bare platinum(111), reaction [C5H4N]* + MoCl5 → Cl* + [C5H4N]MoCl4* at a full inhibitor layer of pyridine (bound by pyridine → C5H4N* + ½ H2; 4.2 per nm²), 1.67 nm² supercell by optB88-vdW//r2SCAN+rVV10 (remark: not checked against measurements; from a constrained structure, not a true saddle) -> transition-state energy relative to the separated reactants -0.38 eV
bare Mo(110), reaction C4H10O3P* + H2 → BuPO3H2 + H* at a full inhibitor layer of butylphosphonic acid (bound by BuPO3H2 → PC4H10O3* + ½ H2; 5.9 per nm²), 1.54 nm² cell by RPBE//r2SCAN+rVV10 (remark: r2SCAN+rVV10 missed its lab check on layers' densities and losses; a higher saddle may lie on the way; a lower path may exist; other bonds change too) -> transition-state energy relative to the separated reactants 1.56 eV, largest barrier from a minimum on the path itself 1.27 eV
amorphous HfO2 bearing 6.7 fluorine atoms per square nanometer, reaction Ru(tmm)(CO)3 → Ru(tmm)(CO)2* + CO (Ru(tmm)(CO)3 = tricarbonyl(trimethylenemethane)ruthenium) at a full inhibitor layer of butanethiol (bound by BuSH + F* → C4H9S* + HF; 4.2 per nm²), 1.19 nm² supercell by optB88-vdW//r2SCAN+rVV10 (remark: not checked against measurements; a higher saddle may lie on the way; a surface atom is drawn up, over an unknown barrier; an unconfirmed saddle; one patch of a glass that a learned potential made; the slab has a lower form) -> transition-state energy relative to the separated reactants 2.12 eV, activation barrier from the adsorbed state 3.00 eV, ETS(inhibited) − ETS(uninhibited), each at its best site 1.55 eV
bare ruthenium(0001), reaction TiI4 → TiI3* + I* at a full inhibitor layer of butanethiol (bound by BuSH → C4H9S* + ½ H2; 5.7 per nm²), 1.57 nm² supercell by r2SCAN+rVV10 (remark: not checked against measurements; its electronic state is in doubt; the inhibitors move aside, over an unknown barrier; the top may be a constrained point on the way into the layer) -> transition-state energy relative to the separated reactants 2.91 eV